Compound; Symmetry; Case; Theory; Remark; Result
Bi3SbTe6; R-3m; interstitial W, an ordered alloy; r2SCAN+rVV10; -; "Bader charge of the W atom (defect charge +3) 0.88 e; Bader charge of the W atom (defect charge +2) 0.77 e"
W-for-Mo substitution in a metal-insulator-metal structure (Mo(110) electrodes, amorphous Al2O3, 6.2 excess O per nm²); -; electrode plane in contact with the oxide, interface 1, first shell of 6 Mo + 3 O, defect coverage 8.9×10¹³ cm⁻²; LAK; one site in one model; Bader charge of the W atom 0.62 e